Relaxed structures from a DFT study of these cases:
- Mo(CO)6 adsorbed on a full inhibitor layer of octylphosphonic acid (bound by OctPO3H2 → PC8H18O3* + ½ H2; 5.0 per nm²) on bare TiN(100)
- the reaction [C8H18O3P]* + Mo(CO)6 → [C8H18O3P]Mo(CO)5* + CO at a full inhibitor layer of octylphosphonic acid (bound by OctPO3H2 → PC8H18O3* + ½ H2; 5.0 per nm²) on bare TiN(100)
- the reaction Mo(CO)6 → Mo(CO)5* + CO* at a full inhibitor layer of octylphosphonic acid (bound by OctPO3H2 → PC8H18O3* + ½ H2; 5.0 per nm²) on bare TiN(100)
- Mo(CO)6 adsorbed on a full inhibitor layer of octylphosphonic acid (bound by OctPO3H2 → PC8H18O3* + ½ H2; 5.0 per nm²), less one molecule per cell, on bare TiN(100)
- the reaction [C8H18O3P]* + Mo(CO)6 → [C8H18O3P]Mo(CO)5* + CO at a full inhibitor layer of octylphosphonic acid (bound by OctPO3H2 → PC8H18O3* + ½ H2; 5.0 per nm²), less one molecule per cell, on bare TiN(100)
- the reaction Mo(CO)6 → Mo(CO)5* + CO* at a full inhibitor layer of octylphosphonic acid (bound by OctPO3H2 → PC8H18O3* + ½ H2; 5.0 per nm²), less one molecule per cell, on bare TiN(100)

They can include metastable forms and reference structures, such as a clean host or a free molecule. Learned potentials proposed many of the starting structures, and made any amorphous part.

A slab (C70H144MoN80O30P8Ti80), relaxed in r2SCAN+rVV10 with the first 80 atoms held:
413
Lattice="13.3585 0 0 0 13.3585 0 0 0 37.5" pbc="T T F"
N 0 0 6
N 6.679 0 6
Ti 4.676 0.668 6
Ti 11.355 0.668 6
N 2.672 1.336 6
N 9.351 1.336 6
Ti 0.668 2.004 6
Ti 7.347 2.004 6
N 5.343 2.672 6
N 12.023 2.672 6
Ti 3.34 3.34 6
Ti 10.019 3.34 6
N 1.336 4.008 6
N 8.015 4.008 6
Ti 6.011 4.676 6
Ti 12.691 4.676 6
N 4.008 5.343 6
N 10.687 5.343 6
Ti 2.004 6.011 6
Ti 8.683 6.011 6
N 0 6.679 6
N 6.679 6.679 6
Ti 4.676 7.347 6
Ti 11.355 7.347 6
N 2.672 8.015 6
N 9.351 8.015 6
Ti 0.668 8.683 6
Ti 7.347 8.683 6
N 5.343 9.351 6
N 12.023 9.351 6
Ti 3.34 10.019 6
Ti 10.019 10.019 6
N 1.336 10.687 6
N 8.015 10.687 6
Ti 6.011 11.355 6
Ti 12.691 11.355 6
N 4.008 12.023 6
N 10.687 12.023 6
Ti 2.004 12.691 6
Ti 8.683 12.691 6
Ti 0 0 8.112
Ti 6.679 0 8.112
N 4.676 0.668 8.112
N 11.355 0.668 8.112
Ti 2.672 1.336 8.112
Ti 9.351 1.336 8.112
N 0.668 2.004 8.112
N 7.347 2.004 8.112
Ti 5.343 2.672 8.112
Ti 12.023 2.672 8.112
N 3.34 3.34 8.112
N 10.019 3.34 8.112
Ti 1.336 4.008 8.112
Ti 8.015 4.008 8.112
N 6.011 4.676 8.112
N 12.691 4.676 8.112
Ti 4.008 5.343 8.112
Ti 10.687 5.343 8.112
N 2.004 6.011 8.112
N 8.683 6.011 8.112
Ti 0 6.679 8.112
Ti 6.679 6.679 8.112
N 4.676 7.347 8.112
N 11.355 7.347 8.112
Ti 2.672 8.015 8.112
Ti 9.351 8.015 8.112
N 0.668 8.683 8.112
N 7.347 8.683 8.112
Ti 5.343 9.351 8.112
Ti 12.023 9.351 8.112
N 3.34 10.019 8.112
N 10.019 10.019 8.112
Ti 1.336 10.687 8.112
Ti 8.015 10.687 8.112
N 6.011 11.355 8.112
N 12.691 11.355 8.112
Ti 4.008 12.023 8.112
Ti 10.687 12.023 8.112
N 2.004 12.691 8.112
N 8.683 12.691 8.112
N 13.357 0.001 10.238
Ti 4.699 0.67 10.228
Ti 11.331 0.668 10.223
N 2.671 1.336 10.236
Ti 0.651 2.031 10.22
Ti 7.362 2.007 10.229
N 5.348 2.669 10.249
Ti 10.031 3.34 10.23
Ti 3.344 3.355 10.219
N 8.018 4.005 10.248
Ti 6 4.662 10.227
Ti 12.683 4.67 10.229
Ti 1.99 6.004 10.24
Ti 8.699 5.988 10.214
N 6.678 6.68 10.237
Ti 4.652 7.347 10.221
Ti 11.378 7.35 10.229
N 9.351 8.015 10.236
Ti 0.682 8.687 10.228
Ti 7.331 8.71 10.219
N 12.027 9.349 10.25
Ti 3.351 10.019 10.228
Ti 10.024 10.035 10.22
N 1.338 10.685 10.248
Ti 12.679 11.341 10.228
Ti 6.004 11.35 10.227
Ti 2.018 12.667 10.214
Ti 8.669 12.684 10.24
N 6.682 -0.001 10.263
N 9.347 1.334 10.264
N 12.019 2.668 10.264
N 1.333 4.01 10.26
N 4.001 5.347 10.256
N 10.692 5.346 10.256
N 0.002 6.678 10.263
N 2.668 8.013 10.263
N 5.34 9.348 10.262
N 8.013 10.689 10.259
N 4.012 12.025 10.255
N 10.68 12.027 10.258
Ti 0 0 12.217
Ti 2.673 1.334 12.215
Ti 6.679 6.679 12.216
Ti 9.352 8.014 12.215
N 11.367 0.644 12.292
N 4.665 0.694 12.31
N 0.672 1.985 12.344
N 7.355 1.996 12.298
Ti 5.36 2.692 12.338
N 3.347 3.318 12.292
N 10.017 3.356 12.303
Ti 8.033 4.027 12.343
N 6.007 4.701 12.312
N 12.695 4.658 12.298
N 1.989 6.019 12.328
N 8.678 6.029 12.332
N 4.688 7.323 12.289
N 11.344 7.373 12.311
N 0.676 8.675 12.298
N 7.351 8.664 12.342
Ti 12.039 9.371 12.34
N 3.337 10.036 12.301
N 10.025 9.998 12.294
Ti 1.352 10.706 12.344
N 6.016 11.338 12.296
N 12.685 11.38 12.313
N 1.998 12.709 12.331
N 8.668 12.698 12.329
Ti 6.675 0.004 12.373
Ti 9.348 1.332 12.4
Ti 12.033 2.666 12.414
Ti 1.321 3.982 12.388
Ti 3.979 5.336 12.355
Ti 10.68 5.349 12.381
Ti 13.355 6.683 12.372
Ti 2.668 8.012 12.396
Ti 5.354 9.346 12.408
Ti 7.999 10.662 12.388
Ti 3.999 12.027 12.378
Ti 10.656 12.014 12.357
O 9.568 1.394 14.379
O 11.868 2.512 14.413
O 5.598 2.86 14.417
O 1.509 3.966 14.397
O 7.918 3.974 14.401
O 10.832 5.457 14.373
O 2.888 8.075 14.374
O 5.189 9.197 14.402
O 12.275 9.537 14.423
O 8.179 10.648 14.395
O 1.235 10.656 14.402
O 4.148 12.132 14.371
O 3.739 5.188 14.478
O 13.124 6.604 14.467
O 10.41 11.867 14.485
O 6.436 13.287 14.47
H 4.87 1.73 15.14
H 5.048 5.176 15.125
H 11.721 11.855 15.132
P 10.639 2.092 15.213
P 6.627 3.718 15.168
P 11.81 6.268 15.201
H 11.562 8.4 15.159
P 3.961 8.773 15.202
P 13.304 10.398 15.171
P 5.116 12.956 15.196
H 9.334 3.777 15.32
P 2.495 4.728 15.262
H 1.084 6.342 15.334
H 2.658 10.458 15.317
P 9.164 11.407 15.265
H 7.749 13.019 15.34
O 5.989 5.1 15.529
O 12.663 11.779 15.534
O 4.425 0.953 15.606
O 11.13 7.622 15.635
O 9.967 3.321 15.93
O 1.792 5.957 15.933
O 3.293 10.001 15.924
O 8.457 12.633 15.939
H 11.755 0.282 16.217
H 5.071 6.954 16.187
H 3.553 2.886 16.319
H 10.2 9.551 16.309
H 7.682 2.073 16.439
H 12.791 4.55 16.43
H 1 8.75 16.434
H 6.088 11.256 16.459
C 11.136 1.092 16.602
C 4.48 7.778 16.584
C 7.006 2.894 16.703
C 2.937 3.713 16.675
C 12.146 5.387 16.721
C 0.336 9.578 16.705
C 9.595 10.382 16.673
C 5.442 12.098 16.732
H 10.221 0.643 17.001
H 1.987 3.261 16.987
H 11.196 4.94 17.023
H 3.574 7.35 17.025
H 8.64 9.938 16.981
H 4.489 11.656 17.035
H 6.078 2.437 17.06
H 12.769 9.13 17.08
H 6.182 8.973 17.154
H 12.807 2.282 17.277
H 8.435 4.374 17.399
H 1.774 11.069 17.36
H 6.912 0.128 17.521
H 4.523 4.907 17.536
H 0.259 6.766 17.53
H 11.193 11.551 17.548
C 5.297 8.534 17.628
C 11.897 1.839 17.696
C 7.618 3.768 17.797
C 0.977 10.453 17.782
C 3.594 4.426 17.856
C 12.757 6.189 17.871
C 10.262 11.069 17.864
C 6.049 12.918 17.871
H 4.712 9.366 18.033
H 11.29 2.668 18.076
H 5.311 0.286 18.228
H 6.862 4.466 18.169
H 2.936 5.228 18.21
H 12.018 6.908 18.244
H 0.229 11.142 18.185
H 9.611 11.866 18.241
H 6.332 6.794 18.347
H 2.203 8.825 18.432
H 12.876 0.082 18.451
H 8.829 2.153 18.507
H 0.526 4.512 18.598
H 11.186 9.264 18.594
H 7.167 11.248 18.62
H 4.547 2.664 18.664
C 12.261 0.903 18.84
C 5.724 7.61 18.758
C 8.136 2.893 18.928
C 1.544 9.576 18.888
C 3.898 3.477 19.013
C 13.202 5.271 19.004
C 10.569 10.082 18.988
C 6.493 12.019 19.018
H 11.345 0.437 19.228
H 4.832 7.135 19.189
H 7.299 2.319 19.347
H 2.969 2.996 19.348
H 9.637 9.612 19.329
H 12.336 4.718 19.391
H 7.397 8.781 19.437
H 0.725 9.012 19.355
H 5.627 11.479 19.422
H 3.186 10.821 19.508
H 0.556 2.053 19.599
H 9.702 4.19 19.636
H 8.08 13.281 19.739
H 5.479 4.677 19.841
H 1.424 6.517 19.766
H 12.182 11.241 19.814
C 6.495 8.319 19.859
C 12.995 1.592 19.98
C 8.839 3.647 20.045
C 2.323 10.316 19.963
C 0.535 5.998 20.149
C 7.205 12.756 20.146
C 4.558 4.192 20.185
C 11.282 10.725 20.17
H 5.89 9.145 20.254
H 12.382 2.417 20.366
H 1.702 11.108 20.401
H 8.167 4.408 20.461
H 3.903 5.007 20.521
H 13.232 6.782 20.54
H 6.548 0.174 20.558
H 7.486 6.564 20.603
H 3.381 8.56 20.599
H 10.644 11.507 20.603
H 9.941 1.932 20.724
H 0.576 13.168 20.731
H 12.262 8.92 20.812
H 8.244 11.004 20.826
H 1.581 4.27 20.897
C 6.878 7.388 20.997
C 13.336 0.643 21.12
H 5.534 2.474 21.057
C 2.792 9.367 21.056
C 9.296 2.711 21.155
C 0.939 5.07 21.288
C 11.679 9.736 21.259
C 7.651 11.82 21.261
C 4.882 3.298 21.375
H 5.969 6.923 21.399
H 12.411 0.192 21.504
H 1.915 8.878 21.502
H 8.422 2.184 21.56
H 3.96 2.829 21.744
H 0.044 4.569 21.679
H 8.587 8.462 21.742
H 10.78 9.266 21.678
H 4.502 10.495 21.731
H 6.769 11.341 21.705
H 1.673 1.724 21.884
H 10.909 3.934 21.895
H 9.341 12.985 21.922
H 2.561 6.269 22.048
H 0.062 10.784 21.958
C 7.632 8.077 22.124
H 6.517 4.458 22.161
C 3.613 10.015 22.16
C 0.727 1.312 22.261
C 10.036 3.398 22.293
C 1.653 5.782 22.429
C 12.491 10.378 22.376
C 8.467 12.487 22.361
C 5.548 4.076 22.504
H 7.067 8.957 22.457
H 0.151 2.173 22.624
H 3.033 10.823 22.627
H 9.389 4.163 22.741
H 4.941 4.964 22.727
H 4.625 8.215 22.75
H 1.016 6.593 22.804
H 11.942 11.24 22.776
H 7.876 13.284 22.832
H 11.133 1.661 22.919
H 9.487 10.688 22.927
H 8.406 6.261 22.962
H 13.331 8.542 23.103
H 1.579 12.866 23.057
H 2.663 4.055 23.214
C 4.036 9.01 23.224
C 7.884 7.161 23.311
C 1.012 0.372 23.424
C 10.487 2.423 23.373
C 8.928 11.492 23.418
O 5.075 13.096 23.447
C 12.827 9.424 23.514
H 6.369 2.407 23.587
C 2.02 4.861 23.585
H 3.141 8.521 23.628
H 6.92 6.816 23.701
H 9.612 1.885 23.757
C 5.742 3.285 23.79
H 0.064 13.33 23.802
H 8.05 11.008 23.862
H 1.112 4.371 23.955
H 11.897 9.058 23.965
H 5.728 10.136 23.98
H 4.769 2.9 24.118
H 9.66 8.15 24.059
H 10.664 12.604 24.096
H 2.733 1.433 24.198
H 12.103 3.631 24.166
H 1.289 10.409 24.162
H 3.621 6.087 24.38
C 8.684 7.82 24.424
C 4.833 9.633 24.359
C 11.217 3.099 24.524
C 9.782 12.11 24.515
C 1.774 1.048 24.554
H 7.38 4.433 24.631
C 0.342 10.062 24.586
C 5.268 13.173 24.569
C 2.71 5.592 24.727
H 8.165 8.699 24.813
C 6.364 4.128 24.895
H 4.231 10.38 24.883
H 1.213 1.895 24.957
H 10.573 3.829 25.021
H 13.205 10.929 25.031
H 5.778 5.035 25.063
H 2.059 6.365 25.145
H 5.154 8.889 25.091
H 9.227 12.868 25.07
H 10.125 11.357 25.228
H 11.541 2.376 25.276
H 8.854 7.137 25.259
H 1.97 0.357 25.377
H 0.575 9.362 25.39
H 2.985 4.912 25.535
H 6.416 3.595 25.844
O 8.257 1.66 26.197
C 7.299 1.05 26.319
O 7.337 10.618 26.583
C 6.715 11.575 26.566
Mo 5.595 13.297 26.601
C 4.455 1.645 26.717
O 3.813 2.584 26.818
C 3.901 12.185 26.939
O 2.958 11.572 27.137
C 5.899 0.052 28.626
O 6.068 0.117 29.753

A slab (C70H144MoN80O30P8Ti80), relaxed in r2SCAN+rVV10 with the first 80 atoms held:
413
Lattice="13.3585 0 0 0 13.3585 0 0 0 37.5" pbc="T T F"
N 0 0 6
N 6.679 0 6
Ti 4.676 0.668 6
Ti 11.355 0.668 6
N 2.672 1.336 6
N 9.351 1.336 6
Ti 0.668 2.004 6
Ti 7.347 2.004 6
N 5.343 2.672 6
N 12.023 2.672 6
Ti 3.34 3.34 6
Ti 10.019 3.34 6
N 1.336 4.008 6
N 8.015 4.008 6
Ti 6.011 4.676 6
Ti 12.691 4.676 6
N 4.008 5.343 6
N 10.687 5.343 6
Ti 2.004 6.011 6
Ti 8.683 6.011 6
N 0 6.679 6
N 6.679 6.679 6
Ti 4.676 7.347 6
Ti 11.355 7.347 6
N 2.672 8.015 6
N 9.351 8.015 6
Ti 0.668 8.683 6
Ti 7.347 8.683 6
N 5.343 9.351 6
N 12.023 9.351 6
Ti 3.34 10.019 6
Ti 10.019 10.019 6
N 1.336 10.687 6
N 8.015 10.687 6
Ti 6.011 11.355 6
Ti 12.691 11.355 6
N 4.008 12.023 6
N 10.687 12.023 6
Ti 2.004 12.691 6
Ti 8.683 12.691 6
Ti 0 0 8.112
Ti 6.679 0 8.112
N 4.676 0.668 8.112
N 11.355 0.668 8.112
Ti 2.672 1.336 8.112
Ti 9.351 1.336 8.112
N 0.668 2.004 8.112
N 7.347 2.004 8.112
Ti 5.343 2.672 8.112
Ti 12.023 2.672 8.112
N 3.34 3.34 8.112
N 10.019 3.34 8.112
Ti 1.336 4.008 8.112
Ti 8.015 4.008 8.112
N 6.011 4.676 8.112
N 12.691 4.676 8.112
Ti 4.008 5.343 8.112
Ti 10.687 5.343 8.112
N 2.004 6.011 8.112
N 8.683 6.011 8.112
Ti 0 6.679 8.112
Ti 6.679 6.679 8.112
N 4.676 7.347 8.112
N 11.355 7.347 8.112
Ti 2.672 8.015 8.112
Ti 9.351 8.015 8.112
N 0.668 8.683 8.112
N 7.347 8.683 8.112
Ti 5.343 9.351 8.112
Ti 12.023 9.351 8.112
N 3.34 10.019 8.112
N 10.019 10.019 8.112
Ti 1.336 10.687 8.112
Ti 8.015 10.687 8.112
N 6.011 11.355 8.112
N 12.691 11.355 8.112
Ti 4.008 12.023 8.112
Ti 10.687 12.023 8.112
N 2.004 12.691 8.112
N 8.683 12.691 8.112
N 13.357 0.001 10.237
Ti 4.699 0.672 10.232
Ti 11.33 0.667 10.222
N 2.672 1.336 10.236
Ti 0.653 2.031 10.219
Ti 7.364 2.008 10.228
Ti 10.032 3.34 10.23
Ti 3.344 3.355 10.219
N 8.019 4.006 10.248
Ti 6 4.661 10.224
Ti 12.685 4.67 10.23
Ti 1.988 6.006 10.24
Ti 8.698 5.987 10.214
N 6.678 6.68 10.236
Ti 4.651 7.346 10.221
Ti 11.379 7.351 10.233
N 9.352 8.015 10.236
Ti 0.683 8.687 10.228
Ti 7.332 8.71 10.217
Ti 3.352 10.019 10.229
Ti 10.024 10.034 10.22
N 1.339 10.685 10.249
Ti 6.005 11.35 10.228
Ti 12.678 11.341 10.225
Ti 2.018 12.667 10.213
Ti 8.668 12.686 10.241
N 6.681 0 10.263
N 9.348 1.334 10.265
N 5.348 2.669 10.25
N 12.02 2.668 10.262
N 1.334 4.01 10.259
N 4.001 5.347 10.256
N 10.693 5.346 10.255
N 0.002 6.679 10.263
N 2.668 8.013 10.264
N 5.34 9.347 10.26
N 12.027 9.349 10.251
N 8.013 10.69 10.258
N 4.013 12.026 10.253
N 10.68 12.026 10.257
Ti 2.672 1.335 12.216
Ti 6.68 6.676 12.214
Ti 9.351 8.015 12.216
Ti 0.001 13.355 12.216
N 11.365 0.642 12.289
N 4.664 0.691 12.322
N 0.674 1.984 12.34
N 7.356 1.996 12.296
Ti 5.36 2.692 12.342
N 3.347 3.319 12.292
N 10.022 3.357 12.306
N 6.003 4.701 12.302
N 12.695 4.659 12.303
N 1.989 6.021 12.33
N 8.68 6.031 12.331
N 4.686 7.321 12.287
N 11.344 7.371 12.323
N 0.676 8.675 12.297
N 7.353 8.664 12.338
Ti 12.038 9.372 12.345
N 3.341 10.036 12.303
N 10.025 9.998 12.294
N 6.015 11.339 12.3
N 12.681 11.381 12.302
N 2.001 12.71 12.33
N 8.668 12.7 12.33
Ti 6.674 0.003 12.369
Ti 9.348 1.338 12.409
Ti 12.038 2.66 12.408
Ti 1.32 3.983 12.389
Ti 8.038 4.028 12.359
Ti 3.976 5.338 12.356
Ti 10.683 5.352 12.362
Ti 13.355 6.683 12.37
Ti 2.668 8.017 12.405
Ti 5.358 9.34 12.403
Ti 1.357 10.706 12.36
Ti 7.997 10.662 12.387
Ti 4.002 12.031 12.359
Ti 10.653 12.016 12.357
O 7.905 3.992 14.348
O 1.223 10.675 14.349
O 9.567 1.423 14.391
O 11.903 2.464 14.403
O 5.6 2.866 14.424
O 1.507 3.97 14.396
O 10.834 5.444 14.427
O 2.885 8.102 14.386
O 5.219 9.153 14.392
O 12.277 9.549 14.43
O 8.175 10.652 14.393
O 4.148 12.119 14.422
O 3.741 5.186 14.471
O 13.123 6.608 14.47
O 10.41 11.866 14.475
O 6.434 13.289 14.47
H 4.887 1.761 15.134
P 6.651 3.732 15.15
H 5.066 5.181 15.12
H 11.737 11.871 15.117
P 10.658 2.104 15.211
P 11.82 6.299 15.223
H 11.579 8.437 15.151
P 3.978 8.785 15.201
P 13.325 10.423 15.151
P 5.127 12.982 15.217
H 10.141 4.183 15.294
P 2.5 4.727 15.258
H 1.103 6.352 15.334
H 3.456 10.861 15.293
P 9.166 11.407 15.258
H 7.766 13.03 15.336
O 6 5.108 15.527
O 12.676 11.804 15.515
O 4.426 0.977 15.592
O 11.128 7.652 15.615
O 10.098 3.4 15.9
O 1.804 5.96 15.931
O 3.417 10.076 15.898
O 8.468 12.638 15.934
H 4.949 6.91 16.229
H 11.605 0.224 16.262
H 3.529 2.871 16.31
H 10.167 9.532 16.299
H 7.753 2.111 16.404
H 1.052 8.804 16.418
H 12.784 4.593 16.495
H 6.09 11.291 16.506
C 11.078 1.105 16.627
C 4.428 7.789 16.607
C 7.072 2.923 16.68
C 2.936 3.712 16.67
C 0.386 9.63 16.69
C 9.591 10.382 16.665
C 12.167 5.457 16.768
C 5.467 12.154 16.769
H 1.98 3.283 16.996
H 8.628 9.969 16.991
H 10.134 0.755 17.055
H 6.16 2.462 17.071
H 11.216 5.047 17.118
H 3.5 7.437 17.069
H 6.198 8.915 17.105
H 12.83 9.186 17.096
H 4.517 11.742 17.118
H 12.861 2.168 17.217
H 8.522 4.403 17.298
H 1.859 11.102 17.271
H 6.97 0.186 17.497
H 4.556 4.878 17.502
H 0.321 6.832 17.507
H 11.239 11.504 17.507
C 5.309 8.522 17.613
C 11.927 1.82 17.675
C 7.708 3.824 17.738
C 1.049 10.533 17.73
C 3.624 4.415 17.839
C 10.296 11.061 17.839
C 12.82 6.276 17.882
C 6.114 12.986 17.877
H 11.403 2.712 18.032
H 4.772 9.387 18.016
H 6.965 4.54 18.1
H 0.321 11.259 18.103
H 5.39 0.362 18.248
H 2.987 5.229 18.203
H 9.679 11.886 18.213
H 6.316 6.772 18.35
H 12.102 7.013 18.259
H 2.226 8.897 18.444
H 12.786 0.027 18.493
H 8.903 2.211 18.488
H 4.548 2.63 18.623
H 0.571 4.587 18.611
H 11.144 9.224 18.579
H 7.24 11.315 18.612
C 5.733 7.61 18.753
C 12.241 0.908 18.852
C 8.238 2.986 18.892
C 1.596 9.689 18.871
C 3.933 3.462 18.99
C 13.281 5.372 19.021
C 10.579 10.079 18.973
C 6.585 12.095 19.021
H 4.838 7.164 19.209
H 11.3 0.53 19.275
H 9.634 9.664 19.346
H 7.402 2.45 19.36
H 3.002 3.008 19.355
H 12.415 4.851 19.45
H 7.441 8.76 19.377
H 0.764 9.172 19.368
H 3.271 10.923 19.425
H 0.641 1.944 19.532
H 9.868 4.252 19.501
H 5.725 11.567 19.456
H 1.56 6.593 19.7
H 12.285 11.142 19.733
H 8.203 13.349 19.679
H 5.571 4.622 19.758
C 6.536 8.328 19.824
C 13.045 1.594 19.946
C 2.411 10.442 19.91
C 8.989 3.773 19.953
C 4.65 4.162 20.136
C 0.671 6.108 20.125
C 11.354 10.71 20.121
C 7.333 12.843 20.117
H 5.955 9.177 20.207
H 12.514 2.495 20.28
H 8.357 4.588 20.328
H 1.814 11.253 20.347
H 6.695 0.277 20.529
H 4.029 4.995 20.492
H 0.045 6.92 20.517
H 3.47 8.689 20.546
H 10.783 11.554 20.529
H 7.507 6.575 20.601
H 10.02 2.054 20.733
H 12.188 8.855 20.826
H 8.365 11.092 20.818
H 0.45 13.135 20.809
H 1.685 4.364 20.881
H 5.604 2.418 20.976
C 6.917 7.419 20.98
C 2.892 9.501 21.007
C 13.31 0.695 21.144
C 9.422 2.892 21.117
C 11.691 9.74 21.245
C 7.792 11.927 21.243
C 4.995 3.265 21.317
C 1.088 5.197 21.273
H 6.005 6.977 21.402
H 2.02 9.017 21.467
H 12.351 0.373 21.573
H 8.53 2.438 21.571
H 4.075 2.829 21.73
H 11.124 4.051 21.748
H 0.192 4.74 21.713
H 8.664 8.455 21.687
H 10.766 9.374 21.707
H 4.613 10.63 21.658
H 6.914 11.474 21.721
H 1.771 1.633 21.8
H 9.533 13.053 21.832
H 2.78 6.357 21.935
H 0.186 10.64 21.854
H 6.693 4.39 22.011
C 7.695 8.123 22.081
C 3.732 10.145 22.099
C 0.793 1.362 22.221
C 10.214 3.622 22.191
C 12.585 10.362 22.309
C 8.639 12.62 22.302
C 5.737 4.026 22.407
C 1.872 5.913 22.364
H 7.165 9.037 22.378
H 0.323 2.308 22.52
H 9.63 4.474 22.562
H 4.759 8.342 22.643
H 3.161 10.948 22.584
H 8.085 0.111 22.723
H 5.162 4.925 22.666
H 1.281 6.757 22.743
H 12.138 11.302 22.657
H 11.165 1.867 22.985
H 8.382 6.306 22.989
H 9.554 10.801 22.985
H 13.22 8.49 23.149
C 4.174 9.125 23.141
H 2.846 4.167 23.154
H 1.426 12.888 23.151
C 7.911 7.245 23.304
H 6.594 2.343 23.437
C 10.595 2.725 23.362
C 9.062 11.677 23.421
O 5.364 13.135 23.448
C 0.998 0.492 23.454
C 2.252 5.008 23.529
H 3.287 8.624 23.546
C 12.84 9.455 23.505
C 5.987 3.225 23.677
H 6.934 6.965 23.715
H 9.682 2.308 23.805
H 0.021 0.262 23.896
H 5.877 10.231 23.904
H 8.164 11.291 23.92
H 5.028 2.846 24.049
H 12.325 3.857 24.01
H 1.342 4.566 23.951
H 9.749 8.156 23.996
H 11.887 9.241 24.002
H 1.427 10.25 24.037
H 10.901 12.682 23.97
H 2.883 1.356 24.081
H 3.934 6.187 24.227
C 4.983 9.724 24.279
C 11.401 3.45 24.429
H 7.665 4.374 24.432
C 8.756 7.909 24.381
C 9.982 12.326 24.444
C 1.89 1.152 24.495
C 0.458 10.058 24.506
C 3.019 5.738 24.623
C 5.501 13.205 24.579
H 8.295 8.837 24.724
H 1.473 2.106 24.825
C 6.672 4.052 24.756
H 10.834 4.286 24.847
H 4.389 10.461 24.825
H 0.087 11.011 24.89
H 9.51 13.193 24.909
H 6.091 4.949 24.982
H 2.419 6.547 25.047
H 5.308 8.962 24.992
H 8.886 7.26 25.25
H 10.264 11.628 25.235
H 11.67 2.785 25.253
H 2.014 0.52 25.377
H 3.3 5.066 25.436
H 0.627 9.397 25.359
H 6.793 3.498 25.687
C 7.459 0.987 26.507
O 8.446 1.562 26.49
O 7.377 10.578 26.65
C 6.77 11.544 26.628
Mo 5.698 13.297 26.629
C 4.633 1.696 26.675
O 4.039 2.67 26.726
C 3.945 12.245 26.832
O 2.971 11.664 26.963
C 5.857 0.004 28.673
O 5.936 0.037 29.811
